| Compound | Symmetry | System | Functional | Remark | Result |
|---|---|---|---|---|---|
| gallium arsenide (GaAs) | - | point defect C_As, defect charge of -1 | HSE06 | - | C–Ga interatomic distance (4 closest Ga neighbours) 2.06 Å; k_stretch(C–Ga) for the 4 nearest Ga atoms 6.8 eV/Å² |
| gas-phase formation of GaClF₂ and Al(CH₃)₂F from GaF₃ and Al(CH₃)₂Cl via ligand exchange | - | - | ωB97X-D3(BJ) | - | length of the first reactant's gallium–fluorine bond undergoing reaction 1.73 Å; Mayer bond order (MBO) of the reactive Ga–F bond in the first reactant 1.06; q(Ga) (Hirshfeld, reactant 1) 0.83 e; separation between the Al and Cl atoms of the second reactant's reacting bond 2.11 Å; MBO of the reacting Al–Cl bond in reactant 2 1.14; q(Al) (Hirshfeld, second reactant) 0.58 e |
| amorphous In-Ga oxide (In:Ga = 1:2) | - | O vacancy (charge +1; the missing O was bonded to 1 In and 2 Ga; nearest metals In at 2.1 Å, Ga at 2.3 Å, Ga at 2.4 Å, In at 3.1 Å and Ga at 3.5 Å) | LAK on r²SCAN geometries | not checked against measurements; a learned potential made the glass; this form is never the stable one in HSE06 | second-moment width √M2 of the full In, Ga and H ESR hyperfine envelope 646.9 mT; standard deviation σ of the entire In, Ga and H hyperfine pattern in ESR after removing the nucleus with the largest contribution 16.4 mT; spin participation number divided by the number of atoms in the cell (N ≈ 180) 0.024 |
| coincidence interface of Rh(111) with two sheets of graphene | - | 13:16 surface unit cell match, twist angle 13.9°, graphene strain -1.6% and -1.6% | RPBE+D4 | not checked against measurements; an idealized interface; its dispersion energy is unsure | work of separation for cleavage within the Rh, with its interfacial layer left attached 6.33 J/m2 |
| scandium trialuminide (Al₃Sc) | Pm3̄m | free-standing (111) nanofilm (thickness 1.42 nm), d = 6 ML, current parallel to [101̄], T = 300 K | RPBE on rescaled r²SCAN geometries | not checked against measurements | Sharvin conductance per unit width 6.66 G₀/nm; ballistic conductance normalised to cross-sectional area 0.360 ×10¹⁵ S/m²; ballistic conductance per unit area normalised by its bulk value 0.641; ratio of electrical conductivity to that of the bulk for a common constant relaxation time 0.387 |
| gas-phase dissociative ionization e⁻ + ZrCl3(NHMe) → ZrCl2(NHMe) + Cl⁺ + 2 e⁻ | - | - | r²SCAN-D4//ωB97X-D3(BJ) | not checked against measurements | Eth (thermochemical, 0 K) 18.04 eV |
| pair of neutral Ar and Ga atoms in vacuum | - | collision: head-on, energy: CM frame, electronic state: lowest found | scalar-relativistic Hartree-Fock | not checked against measurements | r_min at 1 eV 2.392 Å; r_min at 3 eV 1.990 Å; r_min at 10 eV 1.607 Å; r_min at 30 eV 1.303 Å; r_min at 100 eV 0.983 Å; r_min at 300 eV 0.724 Å |
| reaction Rh(acac)(CO)* → Rh(acac)* + CO* on Si-terminated MnP-type RhSi(011) (axes b < a < c) | - | acac: acetylacetonate | RPBE//rev-vdW-DF2 | this method puts whole depositions too far uphill | reaction energy with each species adsorbed separately 0.37 eV |
| h-BN-like Al₀.₆₇Sc₀.₃₃N with 8.33% B substitution on the cation sublattice, layers constrained to be planar | - | -2% biaxial strain relative to the wurtzite phase's (0001) plane, one Al₂₈Sc₁₆B₄N₄₈ SQS cell | r²SCAN+rVV10 | - | average QTAIM atomic charge of Al 2.51 e; average QTAIM atomic charge of Sc 1.86 e; average QTAIM atomic charge of B 2.27 e; average QTAIM atomic charge of N -2.27 e |
| Si₀.₅Ge₀.₅(100) slab with one Si-bound OH and one Ge-bound H per dimer, alternating between the two sides of the row | - | C atom (in C5H8O2; bonded to O and 2 C) of reacted acetylacetone (enol) (inserted into a surface Ge-Si bond), adsorbed at a surface density of 0.82 × 10¹⁴ per cm² | HSE06 ΔSCF on r²SCAN+rVV10 geometries | one random arrangement of the alloy; other products may be lower; less sure, as electrons probably drifted into a level that the hole pulls down | carbon 1s ionisation energy referred to the adsorbate-free surface's vacuum level after calibration against a single measured line 290.73 eV |
| gas-phase dissociation InH2Et → InH2 + C2H5 | - | - | r²SCAN-D4//ωB97X-D3(BJ) | not checked against measurements | BDE(0 K) 2.20 eV |
| ceria (CeO₂) | Fm3̄m | point defect Tiᵢ | r²SCAN with HSE06 band edges | a lower state may be missing; less sure for a partly filled d or f shell; r2SCAN misplaces the host's 4f levels; the host's gap may be too narrow | E(4+/2+) - E_VBM 2.08 eV; E_CBM - E(4+/2+) 1.54 eV |